Calculated properties

MnCo3PtNi3 (Pmm2), Pd replacing Pt, site fraction 1/4; PBEsol; unit-cell edge length a: 3.518 Å; unit cell dimension b: 3.573 Å; cell length c: 7.143 Å; avg. dopant–NN distance (12 neighbors): 2.533 Å; ΔV/V (per-atom volumes): -0.169 %
ScCrAs2 (R-3m); PBEsol; unit-cell edge length a: 3.757 Å; cell length c: 17.23 Å; calculated density: 5.836 g/cc; ⟨dNN⟩: 2.562 Å; smallest interatomic separation: 2.518 Å
In3PSb2 (P-3m1), Si replacing P, site fraction 1/4; r²SCAN; unit-cell edge length a: 4.092 Å; cell length c: 10.66 Å; avg. dopant–NN distance (6 neighbors): 2.794 Å; ΔV/V (per-atom volumes): 0.457 %
IrGe4 (P3_121), Sc replacing Ir, site fraction 1/6; r²SCAN; unit-cell edge length a: 6.229 Å; cell length c: 8.066 Å; avg. dopant–NN distance (8 neighbors): 2.804 Å; ΔV/V (per-atom volumes): 2.881 %